crystal & symmetry & functional & remark & result \\
\hline
ZnAl2S4 & I-42m & DFT-r2SCAN & - & electron effective mass in the ab plane 0.48 m₀; electron effective mass along c 0.46 m₀ \\
Y4IrAl3 & Pmm2, no. 25 & DFT-r2SCAN & - & average Y Bader charge 1.50 e; average Ir Bader charge -3.08 e; average Al Bader charge -0.97 e \\
antimony(III) oxyfluoride & Pnma, no. 62 & r2SCAN+rVV10 & - & modulus of the oxygen nuclear quadrupole coupling e²Qq/h 4.60 MHz; highest-frequency O NQR line 1.30 MHz; main component V_zz of the EFG tensor at F -6.67 ×10²¹ V/m²; F-site field-gradient asymmetry parameter 0.65 \\
LiCuUTe3 & P2_1/m, no. 11 & r2SCAN+rVV10 & - & cell volume per atom 26.1 Å³/atom \\
AgGa(IO3)4 & P-1, no. 2 & r2SCAN+rVV10 & - & electron effective mass at 17° from [111] 1.4 m₀; electron effective mass m* along a direction tilted 17° from the reciprocal axis b* 1.6 m₀; electron effective mass at 10° from [10−1] 2.8 m₀ \\
Mg2Co3Sn & R-3m & DFT-r2SCAN & - & N(E_F) 0.35 per eV per atom \\
neptunium(IV) selenite & P2_1/c, no. 14 & r2SCAN+U & - & average Bader volume of Np 16.1 Å³; average Bader volume of Se 15.1 Å³; average Bader volume of O 14.5 Å³ \\
Cs2Pr2PaSe6 & C2/m, no. 12 & r2SCAN+rVV10 shifted to the HSE06 gap & 4f levels left out & computed blueshift of the absorption onset from the bandgap 0.07 eV; direct optical absorption onset E_onset at 10 μm⁻¹ 4.22 eV; optical absorption coefficient for vertical transitions at a wavelength of 589 nm 1.6 per μm; ideal solar cell efficiency for a 0.5 μm thick absorber with direct absorption only 15.8 % \\